Compound; Symmetry; Case; Theory; Remark; Result; experiment
indium(III) nitride; -; In-site Bi (BiIn), substituted fraction x = 1/18; M05-2X; -; "calculated largest energy gap near the Fermi level 2.726 eV; calculated HOMO-LUMO energy gap ΔE_HL 2.726 eV"; undoped InN (P63mc): band gap 0.7 eV (approximate)
Ni₃Te₂Se₄; C2/m; (110) surface plane, 10.8 Å slab; r²SCAN; -; electron work function 5.31 eV; -
Ru₇Rh₂Pt; P6̄m2; Ru-site Ag (AgRu) (site 3 of 4), 4.76% Ag-doped; HSE; -; near-Fermi-level density of states (DOS, window half-width ≈ 0.4 eV) 0.767 states/eV per atom; -
ordered In₀.₈Ga₀.₂N; Imm2; neutral vacant N site (VN) (next to 4 In), 30-atom cell, μ_i = μ_i(pure element); HSE; doubtful: it includes the strain energy of another functional's geometry; formation enthalpy 1.70 eV; -